First-principles data

| crystal | symmetry | system | functional | remark | maximum zone-center phonon frequency (no LO-TO splitting) [cm⁻¹] |
|---|---|---|---|---|---|
| octafluoronaphthalene (C₁₀F₈) | - | at 1.5 GPa | HSE06+D3(BJ) | without LO-TO splitting | 1735 |
| tetragonal Zr₄FeCu₃ | P4/mmm | - | HSE06 hybrid DFT | doubtful: the result may have an error that comes from the set-up or the analysis; without LO-TO splitting | 237 |
| MgRh2S4 | Fd-3m | - | vdW-DF2 | without LO-TO splitting | 353 |
| Ir2Ga5 | C2/c | - | PET-OMat-S (machine-learned potential) | without LO-TO splitting | 274 |
| CaInCl3 | R3m | - | PET-OMAD-S (machine-learned potential) | without LO-TO splitting | 265 |
| tetragonal SrCaTi₂N₄ | P4mm | - | MACE-MPA-0+D3(BJ) (machine-learned potential) | without LO-TO splitting | 736 |
| SnIr3O8 | Immm | - | MACE-MPA-0 (machine-learned potential) | without LO-TO splitting | 675 |
| monoclinic SiGe₅ | P2₁/m | - | GFN1-xTB (tight binding) | without LO-TO splitting | 315 |
| monoclinic Fe₃RuNi₈ | C2/m | - | MACE-MPA-0 (machine-learned potential) | without LO-TO splitting | 271 |
| tetragonal LiAuAl₂Se₄ | I4̄2m | - | r2SCAN meta-GGA | without LO-TO splitting | 406 |
| α-niobium(IV) oxide | I4₁/a | - | DFT (PBEsol) | without LO-TO splitting | 747 |
| GaAlTe3 | Cmc21 | - | MACE-MPA-0+D3(BJ) (machine-learned potential) | without LO-TO splitting | 254 |
| orthorhombic Ru₆Pt₆CuNi₃ | Fmm2 | - | SevenNet-l3i5 (machine-learned potential) | without LO-TO splitting | 238 |
| hexagonal NbNi₃Ge₂ | P6₃/mmc | - | PET-OMat-S (machine-learned potential) | without LO-TO splitting | 268 |
| orthorhombic TlSbF₈ | Amm2 | - | PET-MAD-S 1.6 (machine-learned potential) | without LO-TO splitting | 724 |
| rhombohedral Li₄NCl | R3̄m | -1.5% biaxial strain in the (10-10) plane | DFT (PBEsol) | without LO-TO splitting | 640 |
| tetragonal Hf₃Cu | P4/mmm | - | HSE06 hybrid DFT | without LO-TO splitting | 148 |
| tetragonal GaScAl₂N₄ | I4̄m2 | - | MACE-MPA-0 (machine-learned potential) | without LO-TO splitting | 591 |
| Ni4AgCu | Amm2 | - | DFT (PBEsol) | without LO-TO splitting | 274 |
| orthorhombic HgPb₂ZnSeTe₃ | Pmm2 | - | PET-OMat-S (machine-learned potential) | without LO-TO splitting | 145 |
| rhombohedral CsRhSe₂ | R3̄m | - | MACE-MPA-0 (machine-learned potential) | without LO-TO splitting | 204 |
| orthorhombic Sn₃Si₂C₃ | Fmm2 | - | MACE-MPA-0 (machine-learned potential) | without LO-TO splitting | 717 |
| orthorhombic Zn₂AlNSe₂ | Cmc2₁ | - | DFT (PBEsol) | without LO-TO splitting | 746 |
| ZnSiO3 | R3c | - | DFT (PBEsol) | without LO-TO splitting | 813 |